Simulation summary

Ca2P2S6 (space group #14)
functional: r²SCAN
rms displacement along one axis at 298 K (Ca): 0.124 Å
rms displacement along one axis at 298 K (P): 0.095 Å
rms displacement along one axis at 298 K (S): 0.113 Å